Computed values

* low-density amorphous structure of InGaZnO₄ at 5.53 grams per cubic centimetre, O atom (bonded to 1 In, 1 Ga and 2 Zn; 3.31 Å from the defect) at interstitial H (charge -1; as a hydroxyl; nearest metals Ga at 2.6 Å, Ga at 2.7 Å, Zn at 2.8 Å, In at 2.9 Å and In at 3.0 Å): DFT-r2SCAN (remark: such values missed their lab check; a learned potential made the glass; metals trap two of the electrons, and in HSE06 such forms are almost never as stable as charge +1; includes a lasting rearrangement of the glass) ¹⁷O quadrupolar coupling constant C_Q -3.21 MHz, asymmetry parameter of the nuclear quadrupole interaction 0.08